{"formula": "zircon (ZrSiO₄)", "case": "substitutional P on the Si site adjacent to a Zr-site vacancy (P_Si–V_Zr), charge 0, spin 1/2, about C1 symmetry, nucleus: P with 4 O at 1.50 to 1.57 Å, part of the defect, 3.28 Å from the atom with the most spin", "xc": "r²SCAN on HSE06 geometries", "remark": "this charge is never the stable one; the isotropic part lacks core polarization", "isotropic hfcc a(³¹P) [MHz]": -1.88, "b(³¹P) (A∥ = a + 2b) [MHz]": 0.67}
{"formula": "monoclinic (P21/c) ZrO2 with Y on 12.5% of the cation sites and compensating vacancies on 3.12% of the O sites", "case": "clamped to the polar phase's (001) plane at 0% biaxial strain, in its own lowest orientation, one quasi-random Zr28Y4O62 cell", "xc": "r2SCAN", "remark": "not checked against measurements", "calculated electronic band gap (counting any defect levels) [eV]": 4.03}
{"formula": "ferroelectric orthorhombic HfO₂", "case": "substitutional Si on the Hf site adjacent to an O self-interstitial (Si_Hf–Oᵢ), charge +1, spin 1/2, about C1 symmetry, nucleus: O with 1 Si at 1.89 Å and 2 Hf at 2.09 to 2.17 Å, 2.39 Å from the atom with the most spin", "xc": "r²SCAN on HSE06 geometries", "remark": "the electron may be partly the host's own; in a test radical the isotropic part was over 25% off the all-electron value", "¹⁷O hyperfine coupling (A_xx + A_yy + A_zz)/3 [MHz]": -7.92, "electron–nuclear dipolar coupling constant T for ¹⁷O (A∥ = A_iso + 2T) [MHz]": -9.99}
{"formula": "a-InGaZnO (In:Ga:Zn = 5:1:3)", "case": "In atom (neighbours O at 2.09, 2.18, 2.27, 2.28 and 2.38 Å; H at 1.79 Å; nearest metal Zn at 2.95 Å; 1.79 Å from the defect) at an O vacancy with one H 3.0 Å away (charge -1; as H on metal; the missing O was bonded to 1 Ga and 2 Zn; the metals nearest to the vacant site are Ga at 1.6 Å, Zn at 1.7 Å, Zn at 2.0 Å, Zn at 3.0 Å and Zn at 3.2 Å)", "xc": "r2SCAN", "remark": "not checked against measurements; a learned potential made the glass; it may ionize in a larger cell; metals trap two of the electrons, and in HSE06 such forms are almost never as stable as charge +1; without the cell's charged background, about 0.2 eV higher per unit of positive charge; with the core hole its sign may differ", "initial-state In 1s core-level binding energy shift relative to the In average in the defect-free film [eV]": -0.25, "In 1s binding energy shift without final-state effects, relative to the same atom in the absence of the defect [eV]": -0.34}
{"formula": "HfAl₃", "sg": "I4/mmm, No. 139", "case": "C interstitial defect adjacent to an Al-site vacancy (Cᵢ–V_Al), vacancy on the 4d Al site, in a hole beside the vacant site, D022 structure", "xc": "PBEsol", "remark": "not checked against measurements", "formation energy relative to the most stable C site in the extreme Al-rich limit, where a native defect has zero formation energy [eV]": 2.53, "formation energy relative to the most stable C site in the extreme Hf-rich limit, where a native defect has zero formation energy [eV]": 1.79, "formation energy above that of the most favorable C site, for chemical potentials at the middle of their allowed range [eV]": 2.16}
{"formula": "diffusion of the interstitial H along the (211) twin boundary in C11b MoSi2", "xc": "r2SCAN", "remark": "not checked against measurements", "migration activation energy E_a,m parallel to [12̄0] [eV]": 0.43, "migration activation energy E_a,m parallel to [215̄] [eV]": 0.43, "minimum migration barrier over directions, relative to the bulk value [eV]": 0.07, "migration barrier in the easiest direction minus the bulk's, plus the segregation energy [eV]": -0.59}
{"formula": "one Pt atom on free-standing monolayer 1H-MoS2 with two S vacancies, one in each face and as close as they can be, at 2% biaxial tension", "xc": "r²SCAN+rVV10", "remark": "this method missed its lab check; the top is a crossing of two electronic states", "energy at the penetration transition state, referenced to the free atom [eV]": -4.37, "transition-state energy for passing through the sheet, relative to bulk Pt [eV]": 1.74, "transition-state energy for passing through the sheet, relative to an adatom on the pristine sheet [eV]": -1.11}
{"formula": "glassy In₂O₃", "case": "In atom (bonded to 6 O at 2.13 to 2.45 Å), defect-free quenched configuration #7", "xc": "LAK on r²SCAN geometries", "remark": "such values missed their lab check, which had only other elements; a learned potential made the glass", "¹¹⁵In C_Q [MHz]": -166}
{"formula": "a rearranged form of hydroxylated tetragonal SrTiO3(001), SrO-ended, with OH that bridge two Sr and lattice OH, after adsorbing 6.6 HF per nm²", "case": "1.21 nm² cell", "xc": "r²SCAN+rVV10", "remark": "a rebuilt layer, which a real surface needn't reach; from a provisional projection", "mean ICOHP per H-O bond, added H with 1 O neighbors [eV]": -9.33, "mean BO(H–O) by ICOBI, added H bonded to 1 O": 0.74}
{"formula": "(V_O + F) near the interface of In₀.₅Ga₀.₅As(110) with overlying Al₂O₃", "case": "0.3 Å from Al₂O₃/In₀.₅Ga₀.₅As interface 1 on the upper (110) face of In₀.₅Ga₀.₅As, within the amorphous Al₂O₃", "xc": "HSE06", "remark": "one site in one model; includes a wider rearrangement of the stack; not checked against measurements", "energy of reaction for passivation, with the atomic chemical potential fixed by F₂ molecules and E_F at the centre of the In₀.₅Ga₀.₅As band gap (negative if energy is released) [eV]": -3.47, "energy of passivation by HF with release of 1/2 H₂ (exothermic if negative), Fermi level at mid-gap of In₀.₅Ga₀.₅As [eV]": -0.57}
{"formula": "Ir(hfac)(CO)2 adsorbed on Ir(111) precovered with 6.2 CH3 per nm²", "case": "1.61 nm² cell, hfac: hexafluoroacetylacetonate", "xc": "rev-vdW-DF2", "remark": "this method missed its lab check on clean surfaces", "adsorption energy E_ads (negative = bound) [eV]": -1.78, "adsorption energy difference from the bare surface (positive if weaker) [eV]": 1.07}
{"formula": "a-InGaZnO (In:Ga:Zn = 3:1:1)", "case": "O atom (bonded to 3 In; to 4 In without the defect; 3.74 Å from the defect) at interstitial H (charge -1; as a hydroxyl; nearest metals Zn at 2.3 Å, In at 2.5 Å, Zn at 2.5 Å, In at 2.7 Å and In at 3.0 Å)", "xc": "LAK on r²SCAN geometries", "remark": "such values missed their lab check; a learned potential made the glass; metals trap two of the electrons, and in HSE06 such forms are almost never as stable as charge +1", "C_Q(¹⁷O) [MHz]": 4.06}
{"formula": "Ta₅₄Al₃₆N₁₀ as a non-crystalline solid", "case": "static configuration from a melt quench", "xc": "LDA + Kubo-Greenwood on PBEsol geometries", "remark": "the same calculation in r2SCAN missed its lab check on glasses; a learned potential made the glass", "zero-temperature resistivity [μΩ cm]": 190}
{"formula": "step in which adsorbed cyclo[CH₂CH₂CH₂CH₂CH] gives up H to the Al/Cu-terminated η2-CuAl(001) surface (axes b < c < a), leaving cyclo[CH₂CH₂CH₂CHCH]*", "xc": "rev-vdW-DF2", "C-H bond length in the transition state (breaking bond) [angstrom]": 1.96, "TS imaginary mode frequency with a frozen slab (absolute value) [1/cm]": 273, "net Bader charge on the adsorbate in the activated complex [e]": -0.81, "ZPE(TS) − ZPE(reactant state) [eV]": -0.13}
{"formula": "luzonite AlGa₃As₄", "case": "substitutional Cr on the Ga site (Cr_Ga), ordered phase of the alloy", "xc": "DD-RSH-CAM", "remark": "less sure for a partly filled d or f shell; a charge may not be stable; this method missed its lab check", "(0/1+) thermodynamic transition level above the valence band edge [eV]": 0.00, "(0/1+) thermodynamic transition level below the conduction band edge [eV]": 1.89}
{"formula": "AlN", "case": "substitutional K on the Al site (K_Al), overall spin moment 0 μB when the defect charge is 0, 1 μB when it is -1", "xc": "DD-r²SCAN", "remark": "the spin is unsure; may be a broken-symmetry spin state; such barriers missed their lab check, and real ones can be far lower", "Marcus barrier for hole capture in charge state -1 [eV]": 0.47}
{"formula": "alpha-Al₂O₃", "sg": "R3̄c, No. 167", "case": "Ni interstitial defect (Niᵢ), charge +3, spin 1/2, about Ci symmetry, nucleus: O with 4 Al at 1.89 to 2.09 Å and 1 Ni at 1.98 Å, 1.98 Å from the atom with the most spin, mean of 2 alike", "xc": "HSE06", "N_p↑ − N_p↓ in the atom's PAW sphere [electrons]": 0.093}
{"formula": "the gas-phase ion-pair formation e⁻ + GaMe2(hmds) → GaMe(hmds)⁺ + CH3⁻ + e⁻", "case": "hmds: bis(trimethylsilyl)amido", "xc": "r²SCAN-D4//ωB97X-D3(BJ)", "remark": "not checked against measurements", "thermodynamic threshold (T = 0 K) [eV]": 8.58}
{"formula": "reaction Al(Cp)* → Al* + (Cp)* on Al/Ru-terminated RuAl(110)", "xc": "r²SCAN+rVV10//rev-vdW-DF2", "remark": "the same calculation in rev-vdW-DF2 missed its lab check; an adsorbate's ring lies on the surface, and has nearly left its metal; the slab's lower magnetic state isn't used", "forward barrier E_a,fwd, referenced to the adsorbed reactant [eV]": 0.32}
{"formula": "second intermediate in the aqueous cleavage of the Si-O bond of Si(NH2)2(OH)-OSiH3 (a cluster model of silicon oxynitride) by HF with HCl", "case": "3 further explicit waters, etchant at 1 mol/L, its parts already together, associative path; at this point: adduct", "xc": "ωB97M-V/SMD//B3LYP-D4", "Si-O WBO (bond to leaving group)": 0.70, "IAO partial charge of the central Si [e]": 1.87, "IAO charge on the leaving O [e]": -1.02, "WBI(Si–F, new bond)": 0.52}
{"formula": "the aqueous cleavage of the Hf-O bond of Hf(OH)3-OTi(OH)3 (a cluster model of doped or mixed HfO2) by HF with H3O⁺", "case": "3 further explicit waters, etchant at 1 mol/L, its parts already together, a path on which the metal first binds the new group", "xc": "PBE0-D3(BJ)/SMD//B3LYP-D4", "remark": "this method missed its lab check; the change with temperature is unreliable; the metal has fewer neighbors than in many solids, so may react far more easily than its film; the metal may hold too few waters; ωB97M-V's barriers on metals are below measured ones; forms with a further bridge, which can be much lower, were left out", "log₁₀(k_TST/s⁻¹) per bond (80 °C, [preassociated etchant] = 1 M)": 2.5}
{"formula": "C5H5N on a pristine GaSb(110) surface", "case": "coverage 0.63 × 10¹⁴ cm⁻², molecular state", "xc": "r²SCAN+rVV10", "min. d(N–Ga), adsorbate N to surface Ga [angstrom]": 2.10}
{"formula": "excess nitrogen atom in a-W₆₄B₂₀N₁₆", "case": "in one simulation cell, at the highest saddle point of the most favorable long-range diffusion path, 1.98, 2.00 and 2.12 Å from neighboring W atoms", "xc": "r2SCAN", "remark": "a learned potential made the glass", "imaginary vibrational wavenumber of the nitrogen atom in a frozen host matrix, lowest of three modes [1/cm]": 325, "vibrational wavenumber of N in the frozen host (intermediate of three modes) [1/cm]": 538, "highest of the three N vibrational frequencies with host atoms fixed [1/cm]": 653}
{"formula": "H₂O₂* → 2 OH* on O-precovered Mo(110) (10.7 O/nm²)", "case": "lateral cell area: 1.12 nm²", "xc": "rev-vdW-DF2", "remark": "this method missed its lab check on clean surfaces' barriers; an adsorbed state may be short-lived; the layer has a lower arrangement that the search missed; no saddle, as the path falls straight to the products; the top lies below the separated reactants or products", "energy of the highest point on the proposed path relative to the adsorbed reactant [eV]": -0.02}